First-principles data

MnLiCs2Br6 (#164)
functional: r2SCAN+U+rVV10
theoretical energy gap E_g in the insulating spin channel: 3.77 eV

Ru4TiHf3 (#47)
functional: DFT-r2SCAN
⟨V_Bader⟩(Hf): 12.6 Å³
⟨V_Bader⟩(Ti): 9.7 Å³
⟨V_Bader⟩(Ru): 20.7 Å³